[PBEsol on HSE06 geometries] a-HfO2 on a-SiO2, model's 2 Hf atoms bonded to eight O in the amorphous HfO2 in a stack (remark: atoms' shifts narrowly missed their lab check; one small model of the interface; the frozen core made Hf's shifts 21% too large in test molecules): mean initial-state Hf 4f binding-energy shift (relative to the mean line inside the amorphous HfO2) = 0.39 eV, lowest initial-state Hf 4f binding-energy shift (relative to the mean line inside the amorphous HfO2) = 0.29 eV, highest initial-state Hf 4f binding-energy shift (relative to the mean line inside the amorphous HfO2) = 0.49 eV
[PBEsol on r2SCAN geometries] a-HfO2 between two TaN(001) contacts, model's 12 Hf atoms bonded to six O in the amorphous HfO2 in a stack (remark: atoms' shifts narrowly missed their lab check; one small model of the interface; the shift's zero is unsure by a few tenths of an eV; the frozen core made Hf's shifts 21% too large in test molecules): mean initial-state Hf 4f binding-energy shift (relative to the mean line 3 to 5.5 Å from the metal in the amorphous HfO2) = -0.16 eV, lowest initial-state Hf 4f binding-energy shift (relative to the mean line 3 to 5.5 Å from the metal in the amorphous HfO2) = -0.74 eV, highest initial-state Hf 4f binding-energy shift (relative to the mean line 3 to 5.5 Å from the metal in the amorphous HfO2) = 0.34 eV
[PBEsol on HSE06 geometries] amorphous HfO2 on amorphous InGa3Zn2O8, model's 2 Hf atoms bonded to eight O in the amorphous HfO2 in a stack (remark: atoms' shifts narrowly missed their lab check; one small model of the interface; the frozen core made Hf's shifts 21% too large in test molecules): mean initial-state Hf 4f binding-energy shift (relative to the mean line inside the amorphous HfO2) = 0.00 eV, lowest initial-state Hf 4f binding-energy shift (relative to the mean line inside the amorphous HfO2) = -0.17 eV, highest initial-state Hf 4f binding-energy shift (relative to the mean line inside the amorphous HfO2) = 0.16 eV
[PBEsol on HSE06+D3(BJ) geometries] single-layer MoS2 with an amorphous HfO2 overlayer, model's 22 Hf atoms bonded to seven O in the amorphous HfO2 in a stack (remark: atoms' shifts narrowly missed their lab check; one small model of the interface; the frozen core made Hf's shifts 21% too large in test molecules): mean initial-state Hf 4f binding-energy shift (relative to the mean line inside the amorphous HfO2) = 0.05 eV, lowest initial-state Hf 4f binding-energy shift (relative to the mean line inside the amorphous HfO2) = -0.45 eV, highest initial-state Hf 4f binding-energy shift (relative to the mean line inside the amorphous HfO2) = 0.49 eV
[PBEsol on r2SCAN geometries] MIM capacitor with TiN(001) electrodes, amorphous HfO2 and amorphous SiO2 dielectrics and 1.7 added O per nm², model's 13 Hf atoms bonded to seven O in the amorphous HfO2 in a stack (remark: atoms' shifts narrowly missed their lab check; one small model of the interface; the shift's zero is unsure by a few tenths of an eV; the frozen core made Hf's shifts 21% too large in test molecules): mean initial-state Hf 4f binding-energy shift (relative to the mean line 3 to 5.5 Å from the metal in the amorphous HfO2) = 0.38 eV, lowest initial-state Hf 4f binding-energy shift (relative to the mean line 3 to 5.5 Å from the metal in the amorphous HfO2) = -0.41 eV, highest initial-state Hf 4f binding-energy shift (relative to the mean line 3 to 5.5 Å from the metal in the amorphous HfO2) = 0.83 eV
[PBEsol on HSE06 geometries] HfO2/GaN(0001) interface, model's 2 Hf atoms bonded to eight O in the amorphous HfO2 in a stack (remark: atoms' shifts narrowly missed their lab check; one small model of the interface; the frozen core made Hf's shifts 21% too large in test molecules): mean initial-state Hf 4f binding-energy shift (relative to the mean line inside the amorphous HfO2) = 0.44 eV, lowest initial-state Hf 4f binding-energy shift (relative to the mean line inside the amorphous HfO2) = 0.21 eV, highest initial-state Hf 4f binding-energy shift (relative to the mean line inside the amorphous HfO2) = 0.67 eV
[PBEsol on r2SCAN geometries] a-HfO2 between two TiN(001) contacts, model's 4 Hf atoms bonded to eight O in the amorphous HfO2 in a stack (remark: atoms' shifts narrowly missed their lab check; one small model of the interface; the stack has a lower, rebuilt form; the shift's zero is unsure by a few tenths of an eV; the frozen core made Hf's shifts 21% too large in test molecules): mean initial-state Hf 4f binding-energy shift (relative to the mean line 3 to 5.5 Å from the metal in the amorphous HfO2) = 0.38 eV, lowest initial-state Hf 4f binding-energy shift (relative to the mean line 3 to 5.5 Å from the metal in the amorphous HfO2) = 0.21 eV, highest initial-state Hf 4f binding-energy shift (relative to the mean line 3 to 5.5 Å from the metal in the amorphous HfO2) = 0.52 eV